{"formula": "a-InGaZnO4 obtained at a quenching rate of 3 K ps⁻¹", "case": "O atom (bonded to 2 Ga and 1 Zn; 2.31 Å from the defect) at an O vacancy (charge 0; the missing O was bonded to 2 Ga and 1 Zn; nearest metals Ga at 1.4 Å, Zn at 1.4 Å, Ga at 2.1 Å, Zn at 3.5 Å and Zn at 3.6 Å)", "xc": "LAK on r2SCAN geometries", "remark": "such values missed their lab check; a learned potential made the glass", "¹⁷O QCC (C_Q) [MHz]": -5.94}
{"formula": "amorphous In-Ga-Zn-O (In:Ga:Zn = 5:1:3)", "case": "O atom (bonded to 3 In and 1 Zn; 3.32 Å from the defect) at interstitial H (charge +1; as a hydroxyl; nearest metals Zn at 2.2 Å, Ga at 2.5 Å, In at 2.7 Å, In at 2.7 Å and In at 2.7 Å)", "xc": "HSE06 on r2SCAN geometries", "remark": "such values missed their lab check; a learned potential made the glass; the structure isn't a minimum in HSE06", "¹⁷O QCC (C_Q) [MHz]": 1.98}
{"formula": "amorphous In-Ga-Zn-O (In:Ga:Zn = 2:1:2)", "case": "O atom (neighbours Ga at 1.79 Å (which has 4 O), In at 2.09 Å (5 O), In at 2.13 Å (5 O); 2.31 Å from the defect) at an O vacancy holding one H (charge +1; as H on metal; the missing O was bonded to 2 In, 1 Ga and 1 Zn; nearest metals Zn at 1.9 Å, In at 2.2 Å, Ga at 2.4 Å, In at 2.6 Å and Zn at 3.1 Å)", "xc": "HSE06 on r2SCAN geometries", "remark": "such values missed their lab check; a learned potential made the glass", "¹⁷O QCC (C_Q) [MHz]": 4.97, "asymmetry ηQ of the quadrupole coupling tensor": 0.47}
{"formula": "amorphous In-Ga-Zn-O (In:Ga:Zn = 4:1:1)", "case": "O atom (bonded to 2 In and 1 Ga; 2.99 Å from the defect) at interstitial H (charge -1; as H on metal; nearest metals In at 1.8 Å, In at 2.0 Å, In at 2.9 Å, In at 3.0 Å and Ga at 3.0 Å)", "xc": "r2SCAN meta-GGA", "remark": "such values missed their lab check; a learned potential made the glass; usually not the lowest form at this charge", "¹⁷O QCC (C_Q) [MHz]": 5.47, "asymmetry ηQ of the quadrupole coupling tensor": 0.64}
{"formula": "amorphous In-Ga-Zn-O (In:Ga:Zn = 4:2:3)", "case": "O atom (bonded to 2 In and 2 Zn; 3.97 Å from the defect) at interstitial H (charge -1; as H on metal; nearest metals Zn at 1.7 Å, In at 2.0 Å, Ga at 2.5 Å, Zn at 3.0 Å and In at 3.1 Å)", "xc": "LAK on r2SCAN geometries", "remark": "such values missed their lab check; a learned potential made the glass; usually not the lowest form at this charge; includes a lasting rearrangement of the glass", "¹⁷O QCC (C_Q) [MHz]": 2.24}
{"formula": "amorphous In-Ga-Zn-O (In:Ga:Zn = 2:2:1)", "case": "O atom (bonded to 2 In, 1 Ga and 1 Zn; 3.96 Å from the defect) at interstitial H (charge -1; as H on metal; nearest metals Ga at 1.7 Å, Zn at 1.8 Å, Zn at 2.7 Å, Ga at 3.0 Å and Ga at 3.1 Å)", "xc": "r2SCAN meta-GGA", "remark": "such values missed their lab check; a learned potential made the glass; usually not the lowest form at this charge", "¹⁷O QCC (C_Q) [MHz]": 1.40, "asymmetry ηQ of the quadrupole coupling tensor": 0.71}
{"formula": "amorphous In-Zn oxide (In:Zn = 1:2)", "case": "O atom (bonded to 3 In and 1 Zn at 1.97 to 2.40 Å), defect-free, quenched sample 1", "xc": "LAK on r2SCAN geometries", "remark": "such values missed their lab check; a learned potential made the glass", "¹⁷O QCC (C_Q) [MHz]": 2.67}
{"formula": "amorphous In-Ga-Zn-O (In:Ga:Zn = 2:1:1)", "case": "O atom (bonded to 1 In, 1 Ga and 1 Zn; 3.28 Å from the defect) at an O vacancy holding two H (charge +2; as one H on metal and a hydroxyl; the missing O was bonded to 3 In and 1 Zn; nearest metals Zn at 1.8 Å, In at 2.1 Å, In at 2.4 Å, In at 2.4 Å and Ga at 3.8 Å)", "xc": "r2SCAN meta-GGA", "remark": "such values missed their lab check; a learned potential made the glass", "¹⁷O QCC (C_Q) [MHz]": 4.66, "asymmetry ηQ of the quadrupole coupling tensor": 0.55}
{"formula": "amorphous In-Ga-Zn-O (In:Ga:Zn = 10:1:1)", "case": "O atom (bonded to 3 In and 1 Ga at 1.89 to 2.23 Å), quenched, defect-free, sample ID 2", "xc": "r2SCAN with semicore states", "remark": "such values missed their lab check; a learned potential made the glass; the sign means little, as η is near 1", "¹⁷O QCC (C_Q) [MHz]": -1.68}
{"formula": "amorphous In-Ga-Zn oxide (In:Ga:Zn = 3:1:2)", "case": "O atom (bonded to 2 In and 2 Zn at 1.93 to 2.14 Å), defect-free, quenched sample 5", "xc": "r2SCAN with semicore states", "remark": "such values missed their lab check; a learned potential made the glass", "¹⁷O QCC (C_Q) [MHz]": 2.16}
{"formula": "amorphous In-Ga-Zn-O (In:Ga:Zn = 2:1:3)", "case": "O atom (of a hydroxyl; neighbours In at 2.12 Å (which has 5 O), Zn at 2.24 Å (5 O), In at 2.28 Å (6 O); H at 1.009 Å; 1.01 Å from the defect) at interstitial H (charge +1; as a hydroxyl; nearest metals Zn at 2.5 Å, In at 2.7 Å, In at 2.7 Å, In at 2.7 Å and Zn at 2.9 Å)", "xc": "r2SCAN meta-GGA", "remark": "such values missed their lab check; a learned potential made the glass; includes a lasting rearrangement of the glass; the sign means little, as η is near 1", "¹⁷O QCC (C_Q) [MHz]": -4.30, "asymmetry ηQ of the quadrupole coupling tensor": 0.85}
{"formula": "amorphous In-Ga-Zn-O (In:Ga:Zn = 1:1:4)", "case": "O atom (bonded to 1 Ga and 2 Zn; 2.03 Å from the defect) at an O vacancy (charge +2; the missing O was bonded to 1 Ga and 3 Zn; nearest metals Zn at 2.2 Å, Zn at 2.4 Å, Ga at 2.4 Å, Zn at 2.6 Å and Ga at 3.1 Å)", "xc": "HSE06 on r2SCAN geometries", "remark": "such values missed their lab check; a learned potential made the glass", "¹⁷O QCC (C_Q) [MHz]": 4.43}
{"formula": "amorphous In-Ga-Zn-O (In:Ga:Zn = 1:1:2)", "case": "O atom (bonded to 1 Ga and 2 Zn at 1.81 to 1.93 Å), quenched, defect-free, sample ID 6", "xc": "r2SCAN meta-GGA", "remark": "such values missed their lab check; a learned potential made the glass", "¹⁷O QCC (C_Q) [MHz]": 4.36, "asymmetry ηQ of the quadrupole coupling tensor": 0.68}
{"formula": "amorphous In-Ga-Zn oxide (In:Ga:Zn = 1:3:2)", "case": "O atom (bonded to 1 In and 2 Ga; 3.80 Å from the defect) at interstitial H (charge -1; as H on metal; nearest metals Zn at 1.6 Å, Ga at 2.2 Å, Zn at 2.7 Å, Ga at 2.9 Å and In at 3.0 Å)", "xc": "HSE06 on r2SCAN geometries", "remark": "such values missed their lab check; a learned potential made the glass; usually not the lowest form at this charge", "¹⁷O QCC (C_Q) [MHz]": 5.19}
{"formula": "a-InGaO (In:Ga = 3:1)", "case": "O atom (bonded to 3 In; 3.70 Å from the defect) at an O vacancy (charge 0; the missing O was bonded to 1 In and 2 Ga; nearest metals Ga at 2.0 Å, In at 2.0 Å, Ga at 2.7 Å, Ga at 3.2 Å and In at 3.5 Å)", "xc": "r2SCAN meta-GGA", "remark": "such values missed their lab check; a learned potential made the glass", "¹⁷O QCC (C_Q) [MHz]": 5.87, "asymmetry ηQ of the quadrupole coupling tensor": 0.42}
{"formula": "amorphous In-Ga-Zn oxide (In:Ga:Zn = 1:3:6)", "case": "O atom (bonded to 1 Ga and 3 Zn; to 1 Ga and 4 Zn without the defect; 2.71 Å from the defect) at interstitial H (charge -1; as H on metal; nearest metals Zn at 1.6 Å, Zn at 1.7 Å, Ga at 2.3 Å, Zn at 2.9 Å and Zn at 3.0 Å)", "xc": "HSE06 on r2SCAN geometries", "remark": "such values missed their lab check; a learned potential made the glass; usually not the lowest form at this charge", "¹⁷O QCC (C_Q) [MHz]": -3.54}